{"formula": "tetragonal Au5 Cu3", "sg": "I4/mmm, tetragonal", "xc": "DFT-PBEsol", "lattice parameter along the a axis [Å]": 5.621, "length of lattice vector c [Å]": 7.619, "ρ [g/cm³]": 16.22, "mean nearest-neighbour (NN) spacing [Å]": 2.753, "minimum distance from Cu to its nearest neighbors [Å]": 2.753, "largest Cu–ligand distance in the first coordination shell [Å]": 2.810}
{"formula": "cubic Ga12 Gd1 Mg16", "sg": "I-43m, cubic", "xc": "PBE+U", "lattice parameter along the a axis [Å]": 10.52}